Calculated properties

| Compound | Space group | Case | Functional | Result |
|---|---|---|---|---|
| ordered CeP0.5As0.5 | R-3m | - | PBEsol | unit-cell edge length a 4.092 angstrom; lattice constant c 20.10 angstrom; theoretical density 6.600 g cm⁻³; nearest-neighbor distance averaged over all atoms 2.880 angstrom; shortest interatomic distance 2.864 angstrom |
| Ga3Sb2As | Imm2 | - | r2SCAN | unit-cell edge length a 4.231 angstrom; b-axis lattice constant 12.68 angstrom; lattice constant c 5.971 angstrom |
| ordered Sc0.25In0.75N | Pm-3m | Sc-site Hg, sublattice concentration 1/4 | PBEsol | unit-cell edge length a 4.625 angstrom; doped-site bond distance d_avg, averaged over the 6 nearest neighbours 2.422 angstrom; volume change per atom 1.369 % |
| SnSi2 | Imma | - | PBEsol | unit-cell edge length a 4.046 angstrom; b-axis lattice constant 4.108 angstrom; lattice constant c 17.51 angstrom; theoretical density 3.990 g cm⁻³; nearest-neighbor distance averaged over all atoms 2.452 angstrom; d_min (non-H atoms only) 2.397 angstrom |